wurtzite ZnO, N in an interstitial position (N<sub>i</sub>), charge +2, spin 1/2, about Cs symmetry, nucleus: Zn with 3 O at 1.89 to 1.96 Å and 1 N at 1.97 Å, 1.97 Å from the atom with the most spin by r2SCAN on HSE06 geometries (remark: this charge is never the stable one) → quadrupole coupling constant of ⁶⁷Zn 27.1 MHz, net unpaired spin inside the atomic Voronoi polyhedron 0.001 electrons
InGaZnO4 (P2/m), Al on Zn's site next to a vacancy of Zn, Ga and Zn ordered in rows, charge 0, spin 1/2, about C1 symmetry, nucleus: Zn with 4 O at 1.97 to 2.00 Å, 2.0 Å from the atom with the most spin by DD-PBE0 on HSE06 geometries (remark: this charge is never the stable one) → quadrupole coupling constant of ⁶⁷Zn 10.3 MHz, net unpaired spin inside the atomic Voronoi polyhedron 0.001 electrons